{"compound": "MoVSe₄", "space_group": "P6̄m2", "method": "rev-vdW-DF2", "volume [Å³/atom]": 20.3}
{"compound": "cubic perovskite LaAlO₃", "system": "+3% biaxial strain in the (111) plane", "method": "PBE", "mean electron effective mass [m_e]": 0.61}
{"compound": "LiCNi₃", "space_group": "Pm3̄m", "method": "PBE", "elastic constant C44 [GPa]": 27.81, "largest spin moment on one atom [μB]": 0.190, "Drude plasma energy (mean over directions) [eV]": 3.131, "resistivity times mean free path, ρλ (mean over directions) [10⁻¹⁶ Ω m²]": 11.65, "Poisson's ratio (Hill average)": 0.358, "longitudinal speed of sound in a polycrystal [km/s]": 6.132}
{"compound": "TaNbCN", "space_group": "P3m1", "system": "-0.5% biaxial strain in the (0001) plane", "method": "PBEsol", "calculated band gap [eV]": 0.00}